First-principles data

Compound & Space group & System & Theory & Remark & Result \\
\hline
FeCoO4 & - & Cu substituting for Fe in a sheet, 1 in 6 & DFT (LDA) & - & WF 7.68 eV \\
rhombohedral Zr$_3$Si$_3$N$_8$ & #146 & - & DFT (r2SCAN) & - & cell length a 9.245 Å; unit-cell parameter c 6.715 Å \\
SnSTe & P3m1 & - & rev-vdW-DF2 & - & electronic density of states near the Fermi level (within about 0.4 eV) 0.427 states/eV per atom \\
rhombohedral ordered In$_{0.5}$Al$_{1.5}$O$_3$ & #146 & - & HSEsol & - & calculated largest spacing between adjacent energy levels near the Fermi level 5.145 eV; calculated energy separation between the highest filled and lowest empty states 5.145 eV \\
orthorhombic InGa$_2$As$_3$ & #44 & (010) face, 6.2 Å thick & PBE+D3 & doubtful: it includes the strain energy of another functional's geometry & E$_{surf}$ 0.79 J/m^2 \\
Ca2Mg2HfScGe4 & Amm2 & - & PET-OMat-S (machine-learned potential) & - & Hill-averaged shear modulus G$_H$ 49.07 GPa; polycrystalline Young's modulus (Hill) 118.3 GPa; highest zone-center phonon frequency of the computed cell 274.4 cm⁻¹; E$_{mix}$ (ref. CaMgHfGe$_2$ and CaMgScGe$_2$, both Cmmm) -3.023 meV/atom \\
orthorhombic PbSn$_2$O$_3$ & #59 & - & HSE06@PBE & - & calculated direct gap E$_g$,dir 2.775 eV \\
cubic Li$_3$BaGaTe$_4$ & #215 & neutral Li vacancy ($\mathrm{V_{Li}}$), supercell of 36 atoms & DFT (PBEsol) & - & average outward displacement of the defect's nearest neighbors 0.230 Å; largest displacement of a host atom 0.937 Å \\
monoclinic YSc$_3$AlN$_5$ & #8 & Mn dopant on a Sc site ($\mathrm{Mn_{Sc}}$) (site 3 of 3), 1 out of 9 & revTPSS & doubtful: the moment doesn't fit the electron count, so bands are partly filled on this k-mesh & total magnetization of the cell 3.756 μB; largest local magnetic moment (spin contribution) 3.393 μB \\
MoSi2-type Hf$_2$Cu & #139 & neutral Hf-on-Cu antisite defect ($\mathrm{Hf_{Cu}}$), Hf-rich case, periodic cell with 27 atoms & DFT (r2SCAN) & - & E$_{form}$ 2.27 eV \\
rhombohedral Bi$_3$SbSn$_4$O$_{14}$ & #166 & - & DFT (PBE) & - & crystal density 7.789 g/cc; mean nearest-neighbor separation 2.150 Å; cell length a 7.589 Å; unit-cell parameter c 18.56 Å; mean interatomic distance between bismuth and its 8 nearest neighbouring atoms 2.545 Å; mean interatomic distance between antimony and its 8 nearest neighbouring atoms 2.521 Å \\
monoclinic GeSiN$_2$O & #9 & (010) face, 8.5 Å thick & DFT (LDA) & doubtful: it includes the strain energy of another functional's geometry & E$_{surf}$ 2.07 J/m^2 \\
AgCu2Sn & P-6m2 & Cd substituting for Sn, 1 in 8 & DFT (LDA) & doubtful: it includes the strain energy of another functional's geometry & ΔE$_{sub}$ 0.34 eV \\
rhombohedral Ga$_2$NP & #160 & (11$\bar{2}$0) face, 7.1 Å thick & DFT (PBE) & - & mean nearest-neighbor separation 2.030 Å; slab thickness d between the centres of the outermost atoms 6.390 Å; closest atom–atom distance 1.893 Å \\
BaAg2SnSe4 & I222 & (010) surface, 11.6 Å film & DFT (PBE) & - & CBM depth below vacuum 4.23 eV \\
AlInGa2S6 & R3 & - & DFT (LDA) & - & cell length a 6.169 Å; unit-cell parameter c 16.65 Å \\
monoclinic AlCu & #12 & (100) face, 11.3 Å thick & DFT (r2SCAN) & - & mean nearest-neighbor separation 2.550 Å; slab thickness d between the centres of the outermost atoms 9.777 Å; closest atom–atom distance 2.471 Å \\
CaRuO3 & Pnma & (100) surface, 5.5 Å film & DFT (r2SCAN) & - & IP 4.40 eV \\
hexagonal MoRu$_3$ & #194 & (0001) face, 8.6 Å thick & DFT (r2SCAN) & doubtful: it includes the strain energy of another functional's geometry & E$_{surf}$ 2.52 J/m^2 \\
HfSnS$_3$Se & - & nanosheet & WC & doubtful & WF 6.15 eV \\
trigonal HfSe$_2$ & #164 & neutral Hf vacancy ($\mathrm{V_{Hf}}$), (0001) biaxial strain ε = -1.5%, 27-atom cell, Hf-rich limit & optB88-vdW & doubtful: it includes the strain energy of another functional's geometry & E$_{form}$ 6.21 eV \\
ScGa2Al3N6 & Cm & - & DFT (LDA) & - & harmonic average of the effective mass of holes over crystal directions 2.867 m₀; E$_{mix}$ (ref. GaAlN$_2$ and ScAlN$_2$, both R3m) 15.27 meV/atom \\
tetragonal AgCu & #129 & Cd dopant on a Cu site ($\mathrm{Cd_{Cu}}$), dopant: Cd, 6.25% & DFT (r2SCAN) & doubtful: the k-mesh, or the interpolation on it, may be too coarse & electronic density of states near the Fermi level (within about 0.4 eV) 0.279 states/eV per atom \\
orthorhombic TiAl & #47 & (110) face, 7.1 Å thick & DFT (PBEsol) & - & electronic density of states near the Fermi level (within about 0.2 eV) 1.108 states/eV per atom \\
monoclinic HfTiGeSi$_3$ & #5 & Sb dopant on a Ge site ($\mathrm{Sb_{Ge}}$), dopant: Sb, 25% & SCAN & - & electronic density of states near the Fermi level (within about 0.4 eV) 0.299 states/eV per atom \\
monoclinic ordered WSe$_{0.25}$Te$_{1.75}$ & #6 & neutral Se-on-Te antisite defect ($\mathrm{Se_{Te}}$) (site 4 of 7), 24-atom supercell, referenced to the pure elements & optB88-vdW & doubtful: it includes the strain energy of another functional's geometry & E$_{form}$ -0.93 eV \\
L12 ScAl$_3$ & #221 & neutral N interstitial defect ($\mathrm{N_{i}}$), supercell of 32 atoms & DFT (PBE) & - & electronic density of states near the Fermi level (within about 0.4 eV) 0.355 states/eV per atom \\
alpha-quartz-type BeF$_2$ & - & (0001) face, 5.2 Å thick & DFT (PBEsol) & - & CBM depth below vacuum 2.35 eV \\
InTe & - & nanosheet & DFT (PBE) & - & cell length a 4.365 Å; cell parameter along the b axis 11.44 Å; mean nearest-neighbor separation 2.847 Å; height difference Δz between the highest and lowest atoms 3.752 Å; mean interatomic distance between tellurium and its 3 nearest neighbouring atoms 2.895 Å \\
monoclinic GeSi$_5$ & #8 & As dopant on a Si site ($\mathrm{As_{Si}}$) (site 1 of 10), 1 out of 30 & DFT (r2SCAN) & doubtful & ΔE$_{sub}$ 0.36 eV \\
tetragonal SrAuSi$_3$ & #107 & +0.75% biaxial strain in the (001) plane, indexed on the ordered cell & DFT (PBEsol) & - & electronic density of states near the Fermi level (within about 0.4 eV) 0.275 states/eV per atom \\
orthorhombic Mg$_2$CdS$_3$ & #36 & - & PBEsol+D3 & - & E$_{mix}$ (ref. CdS and MgS, both P63mc) 0.698 meV/atom \\